Computed values

[r²SCAN] zinc-blende Si0.5Ge0.5, (110) surface plane, 7.8 Å slab, dangling bonds saturated with H: nucleus-to-nucleus film thickness excluding hydrogen atoms = 5.827 angstrom, closest contact distance among atoms other than hydrogen = 2.383 angstrom
[r²SCAN] BC8 elemental silicon, (001) surface plane, 13.3 Å slab, dangling bonds saturated with H: nucleus-to-nucleus film thickness excluding hydrogen atoms = 11.12 angstrom, closest contact distance among atoms other than hydrogen = 2.306 angstrom
[GGA-PBEsol] germanium (Ge), (001) surface plane, 12.8 Å slab, dangling bonds saturated with H: nucleus-to-nucleus film thickness excluding hydrogen atoms = 11.23 angstrom, closest contact distance among atoms other than hydrogen = 2.435 angstrom